DFT results

Ba$_{2}$ZrMoO$_{6}$ in Fm-3m, uniaxial ε_[111] = -3.6%, ε$_{⊥}$ = 0 by PBEsol (remark: doubtful) => largest on-site spin moment 0.336 Bohr magnetons, elastic strain energy 17.59 meV atom⁻¹
CaFe$_{2}$SiO$_{6}$ in Cc by r²SCAN => largest on-site spin moment 4.080 Bohr magnetons
Cs$_{6}$NiCdO$_{2}$ in P-6m2, biaxially strained by -0.5% in the (10-10) plane by PBE => largest on-site spin moment 0.762 Bohr magnetons, average of the two in-plane principal stresses (tension taken as positive) -0.062 GPa
MnMg$_{2}$S$_{3}$ in I-4m2 by r2SCAN+rVV10 => largest on-site spin moment 4.041 Bohr magnetons